We ran HSE06 ΔSCF on r²SCAN+rVV10 geometries on a C atom (in C3H9Al; bonded to 3 H and Al; C-Al 2.03 Å) of the adsorbed product of the step O-SiMe3* + Al2Me6 → O-Al2Me5* + SiMe4 (earlier: SiMe3(NMe2) binds at O-H and loses NMe2 as HNMe2) on α-cristobalite SiO2(101) slab with single (Q3) silanols at a coverage of 4.9 nm⁻² (adsorbed at a surface density of 0.61 × 10¹⁴ per cm²) (remark: not checked against measurements; the product may have lower forms) and found that its core-level C 1s binding-energy shift (relative to C bonded to 3 H and Al in gaseous Al2Me6) is 0.46 eV.